Computed values

Q: What does r²SCAN give for aluminum adsorption system on fcc iridium (100) with one adsorbed atom per cell (surface cell area 118 Å²)?
A: The mean Ir–Al bond distance across the interface between added atoms and substrate is 2.48 angstrom.